Cu3PSe4 (Pmn21) | r2SCAN+D3 | ΔEf: -0.2 eV atom⁻¹
orthorhombic Co₂H₁₃Mn₂Rb₂ (Imm2) | DFT-r2SCAN | ΔEf: -0.1 eV atom⁻¹
K2NiF4-type Ca2GeO4 (I4/mmm) | r2SCAN+rVV10 | ΔEf: -2.8 eV atom⁻¹
tetragonal Au₂Ca₂O₅ (P4₂/m) | DFT-PBE | ΔEf: -1.4 eV atom⁻¹
LaCuOS (P4/nmm) | r2SCAN+rVV10 | ΔEf: -2.3 eV atom⁻¹
Rb2MgI4 (I4/mmm) | HSEsol | ΔEf: -1.4 eV atom⁻¹
monoclinic C₆CdCu₂K₂N₆ (C2/m) | DFT-PBEsol | ΔEf: 0.2 eV atom⁻¹
triclinic Cl₃Fe₃O₈P₂ (P1̄) | r2SCAN+U | ΔEf: -1.8 eV atom⁻¹